Simulation summary

We ran r2SCAN with semicore states on an In atom (bonded to 6 O at 2.05 to 2.61 Å) in InGaZnO4 (amorphous, low density, 5.24 g/cm³) (defect-free, quenched sample 8) (remark: such values missed their lab check, which had only other elements; a learned potential made the glass) and found that its ¹¹⁵In quadrupolar coupling constant C_Q is -215 MHz.